When the equilibrium [Ca(H₂O)₉]²⁺ + C₁₀H₁₂N₂O₈⁴⁻ ⇌ [Ca(C₁₀H₁₂N₂O₈)(H₂O)₂]²⁻ + 7 H₂O in aqueous solution (ligand, in any protonation state: ethylenediaminetetraacetate) is calculated with LC-ωPBE-D3(BJ)/SMD//B3LYP-D4 with no outer waters (remark: the same calculation in ωB97M-V/SMD missed its lab check; the method's mean absolute error on like measurements is 10.4 log units), the common logarithm of the equilibrium binding constant at 25 °C is 39.7.